| crystal | symmetry | system | theory | VBM depth below vacuum [eV] |
|---|---|---|---|---|
| Ta2O5 | Cmmm | (010) surface, 19.7 Å film | r²SCAN | 5.9 |